DFT results

gas-phase dissociative electron attachment e⁻ + InMe2(dmp) → InMe2⁻ + dmp, dmp: 3-dimethylaminopropyl
functional: PBE0-D3(BJ)//ωB97X-D3(BJ)
remark: not checked against measurements
0 K thermochemical limit for the reaction: 1.92 eV

gas-phase DI channel e⁻ + C₂N₂ → 2e⁻ + NCC⁺ + N, parent molecule: cyanogen
functional: PBE0-D3(BJ)//ωB97X-D3(BJ)
0 K thermochemical limit for the reaction: 19.73 eV

gas-phase dissociative electron attachment e⁻ + SnMeBr2 → SnMeBr⁻ + Br
functional: B2GP-PLYP-D3(BJ)//ωB97X-D3(BJ)
remark: not checked against measurements
0 K thermochemical limit for the reaction: 0.74 eV

the gas-phase ion-pair formation e⁻ + PtO2 → PtO⁺ + O⁻ + e⁻
functional: PBE0-D3(BJ)//ωB97X-D3(BJ)
remark: not checked against measurements
0 K thermochemical limit for the reaction: 12.89 eV

O⁺ fragment ion production via e⁻ + SeO₃ → SeO₂ + O⁺ + 2e⁻ in the gas phase
functional: r²SCAN-D4//ωB97X-D3(BJ)
remark: not checked against measurements
0 K thermochemical limit for the reaction: 15.92 eV

the gas-phase dissociative electron attachment e⁻ + CF3CH2CH3 → CF3⁻ + C2H5, parent molecule: 1,1,1-trifluoropropane
functional: CCSD(T)//ωB97X-D3(BJ)
remark: not checked against measurements
0 K thermochemical limit for the reaction: 2.58 eV

gas-phase dissociative ionization e⁻ + InMe(NH3) → In(NH3) + CH3⁺ + 2 e⁻
functional: r²SCAN-D4//ωB97X-D3(BJ)
remark: not checked against measurements
0 K thermochemical limit for the reaction: 12.22 eV

gas-phase dissociative electron attachment e⁻ + InMe2(OH2) → InMe(OH2)⁻ (as loosely held pieces) + CH3
functional: r²SCAN-D4//ωB97X-D3(BJ)
remark: not checked against measurements
0 K thermochemical limit for the reaction: 0.78 eV